compound & space group & system & theory & result \\
\hline
Cu$_{2}$PtFe & No. 99 & - & DFT (r2SCAN) & DOS within ~0.2 eV of E$_{F}$ 0.479 states/eV per atom; average Fermi velocity 5.464 10⁵ m/s; spin polarisation of the electronic states near the Fermi level -40.68 %; largest atomic spin magnetic moment 3.186 μB \\
Ag$_{4}$Rh & No. 87 & uniaxial [001] strain of -1.2% & r2SCAN+rVV10 & DOS within ~0.2 eV of E$_{F}$ 0.424 states/eV per atom \\
HfTiCu & P4/nmm & - & hybrid DFT (HSE06) & DOS within ~0.2 eV of E$_{F}$ 0.379 states/eV per atom \\
AlInBaGe$_{2}$ & No. 156 & - & rMS-RPBEl & DOS within ~0.2 eV of E$_{F}$ 0.111 states/eV per atom \\
Zr3SiSe & Cmcm & +2.4% biaxial strain in the (001) plane & DFT (r2SCAN) & DOS within ~0.2 eV of E$_{F}$ 0.585 states/eV per atom; ΔE vs. the undeformed cell 10.73 meV atom⁻¹; average in-plane normal stress (+ tensile, − compressive) 2.961 GPa \\
AuInSb & R-3m & - & DFT (LDA) & DOS within ~0.2 eV of E$_{F}$ 0.405 states/eV per atom \\
La$_{4}$N$_{3}$ & No. 221 & - & hybrid DFT (HSE06) & DOS within ~0.2 eV of E$_{F}$ 0.265 states/eV per atom; G$_{Hill}$ 64.57 GPa; Young's modulus (Voigt–Reuss–Hill average) 161.4 GPa; elastic constant C$_{11}$ 199.5 GPa; elastic constant C$_{12}$ 61.34 GPa; elastic constant C$_{44}$ 61.73 GPa \\
AlPt$_{2}$TiCa & No. 119 & - & DFT (r2SCAN) & DOS within ~0.2 eV of E$_{F}$ 0.820 states/eV per atom; free-carrier plasma energy averaged over all directions 3.376 eV; intraband plasma frequency ω$_{p}$ (E ∥ ab) 3.649 eV; intraband plasma energy for polarisation parallel to the c axis 2.751 eV; direction-averaged ρλ 14.44 10⁻¹⁶ Ω m²; in-plane ρλ product 12.26 10⁻¹⁶ Ω m² \\
CoW & No. 123 & - & DFT-PBEsol & DOS within ~0.2 eV of E$_{F}$ 0.619 states/eV per atom; average Fermi velocity 5.152 10⁵ m/s; G$_{Hill}$ 135.6 GPa; Young's modulus (Voigt–Reuss–Hill average) 355.0 GPa; elastic constant C$_{11}$ 611.2 GPa; elastic constant C$_{12}$ 130.9 GPa \\
V2Co & I4/mcm & - & vdW-DF-cx & DOS within ~0.2 eV of E$_{F}$ 1.117 states/eV per atom \\
HgNiYGe$_{2}$ & No. 119 & (001) in-plane biaxial strain of +2.25%, no out-of-plane cell relaxation & DFT (LDA) & DOS within ~0.2 eV of E$_{F}$ 0.264 states/eV per atom; ΔE vs. the undeformed cell 12.16 meV atom⁻¹; average in-plane normal stress (+ tensile, − compressive) 4.700 GPa \\
CoPtMo$_{2}$ & No. 25 & - & hybrid DFT (HSE06) & DOS within ~0.2 eV of E$_{F}$ 0.451 states/eV per atom; average Fermi velocity 6.144 10⁵ m/s; G$_{Hill}$ 159.2 GPa; Young's modulus (Voigt–Reuss–Hill average) 405.6 GPa; Poisson's ratio (Voigt–Reuss–Hill average) 0.274; speed of sound (longitudinal, polycrystalline) 6.171 km/s \\
ordered Fe$_{3}$Sn$_{0.5}$Ge$_{0.5}$ & No. 123 & - & DFT (LDA) & DOS within ~0.2 eV of E$_{F}$ 1.057 states/eV per atom; spin polarisation of the electronic states near the Fermi level -60.54 %; largest atomic spin magnetic moment 2.151 μB \\
Ge$_{9}$C & No. 160 & - & r2SCAN+rVV10 & DOS within ~0.2 eV of E$_{F}$ 0.063 states/eV per atom \\
Sc$_{6}$Y$_{2}$N & No. 225 & - & HLE17 & DOS within ~0.2 eV of E$_{F}$ 1.793 states/eV per atom \\
L12 NbCo3 & Pm-3m & - & DFT-PBEsol & DOS within ~0.2 eV of E$_{F}$ 0.970 states/eV per atom; average Fermi velocity 2.659 10⁵ m/s; free-carrier plasma energy averaged over all directions 4.621 eV; direction-averaged ρλ 8.902 10⁻¹⁶ Ω m² \\
Sn$_{2}$GePb$_{5}$ & No. 6 & (001) in-plane biaxial strain of +4.5%, no out-of-plane cell relaxation & PBEsol+SOC & DOS within ~0.2 eV of E$_{F}$ 0.200 states/eV per atom \\
ZrMoSe3Te & P3m1 & - & TM & DOS within ~0.2 eV of E$_{F}$ 0.335 states/eV per atom \\
PtRu & No. 166 & - & DFT (LDA) & DOS within ~0.2 eV of E$_{F}$ 0.963 states/eV per atom; average Fermi velocity 5.287 10⁵ m/s \\
Au$_{2}$CaP & No. 8 & - & DFT (LDA) & DOS within ~0.2 eV of E$_{F}$ 0.410 states/eV per atom; average Fermi velocity 4.575 10⁵ m/s; free-carrier plasma energy averaged over all directions 3.575 eV; direction-averaged ρλ 19.68 10⁻¹⁶ Ω m² \\
IrCu7 & P4/mmm & - & r2SCAN+SOC & DOS within ~0.2 eV of E$_{F}$ 0.479 states/eV per atom \\
ZrHfCa$_{2}$SbP$_{3}$ & No. 6 & -0.5% equibiaxial strain in (001) & vdW-DF3-opt2 & DOS within ~0.2 eV of E$_{F}$ 0.184 states/eV per atom \\
GaV$_{2}$C & No. 166 & - & DFT (r2SCAN) & DOS within ~0.2 eV of E$_{F}$ 0.603 states/eV per atom; average Fermi velocity 3.287 10⁵ m/s; free-carrier plasma energy averaged over all directions 4.100 eV; intraband plasma frequency ω$_{p}$ (E ∥ ab) 4.027 eV; intraband plasma energy for polarisation parallel to the c axis 4.241 eV; direction-averaged ρλ 11.80 10⁻¹⁶ Ω m² \\
delta-tungsten mononitride & No. 187 & sheared by +0.75% between the [0001] and [1-100] axes & WC & DOS within ~0.2 eV of E$_{F}$ 0.505 states/eV per atom; average Fermi velocity 7.203 10⁵ m/s \\
CuZn3Te4 & P-43m & +2% biaxial strain in the (110) plane, other dimensions held & DFT (r2SCAN) & DOS within ~0.2 eV of E$_{F}$ 0.540 states/eV per atom; ΔE vs. the undeformed cell 7.725 meV atom⁻¹; average in-plane normal stress (+ tensile, − compressive) 2.120 GPa \\
KSeS7 & Cm & - & r2SCAN+D3(BJ) & DOS within ~0.2 eV of E$_{F}$ 0.303 states/eV per atom \\
YZrCu2Ga2 & P-6m2 & - & DFT (r2SCAN) & DOS within ~0.2 eV of E$_{F}$ 0.751 states/eV per atom; free-carrier plasma energy averaged over all directions 3.155 eV; intraband plasma frequency ω$_{p}$ (E ∥ ab) 3.141 eV; intraband plasma energy for polarisation parallel to the c axis 3.182 eV; direction-averaged ρλ 13.79 10⁻¹⁶ Ω m²; in-plane ρλ product 16.96 10⁻¹⁶ Ω m² \\
Cu$_{4}$Ni & No. 87 & lattice fixed to that of PdCu$_{4}$ & DFT (r2SCAN) & DOS within ~0.2 eV of E$_{F}$ 0.443 states/eV per atom \\
Sn8PbSi & I-4 & - & r2SCAN+SOC & DOS within ~0.2 eV of E$_{F}$ 0.038 states/eV per atom \\
MoWTaAs$_{3}$ & No. 146 & lattice fixed to that of TaWMoP$_{3}$ & hybrid DFT (HSE06) & DOS within ~0.2 eV of E$_{F}$ 0.399 states/eV per atom \\
InCu & P63/mmc & - & optB88-vdW & DOS within ~0.2 eV of E$_{F}$ 0.443 states/eV per atom; average Fermi velocity 10.47 10⁵ m/s \\
Zn$_{4}$ScSr & No. 47 & - & PBEsol+SOC & DOS within ~0.2 eV of E$_{F}$ 0.592 states/eV per atom \\